Computed values

| crystal | space group | measured | functional | result |
|---|---|---|---|---|
| LaVN$_{3}$ | Pm$\bar{3}$m, cubic | - | DFT-PBE | density 6.49 g/cm³; cohesive energy 5.94 eV/atom; states at Fermi level 0.50 per eV per atom |
| monoclinic potassium chlorate | - | density 2320 kg/m³ (298 K) | DFT-r2SCAN | density 2.39 g/cm³; energy above competing phases 105 meV/atom; cohesive energy 2.94 eV/atom |
| RbAu$_{3}$Tl$_{5}$ | P6/mmm, hexagonal | - | DFT-r2SCAN | density 10.69 g/cm³; energy above competing phases 74 meV/atom; cohesive energy 2.45 eV/atom; states at Fermi level 0.31 per eV per atom |
| NaCo2RuO6 | R-3 | - | r²SCAN+rVV10 | density 4.78 g/cm³; cohesive energy 4.86 eV/atom |
| Sn$_{2}$SiO$_{4}$ | C2/c, monoclinic | - | r²SCAN+U | density 4.42 g/cm³; energy above competing phases 72 meV/atom |
| tantalum dioxychloride | Imm2, orthorhombic | - | r²SCAN+rVV10 | density 6.13 g/cm³; energy above competing phases 48 meV/atom; cohesive energy 6.48 eV/atom |
| vanadium dioxide | C2/m, monoclinic | VO2 (P21/c): density 4.68 g/cm³ | r²SCAN+U | density 4.78 g/cm³; energy above competing phases 67 meV/atom; states at Fermi level 0.17 per eV per atom |
| Ca5Mg4In | R-3m | - | DFT-r2SCAN | density 2.25 g/cm³; energy above competing phases 39 meV/atom; cohesive energy 2.16 eV/atom; states at Fermi level 0.62 per eV per atom |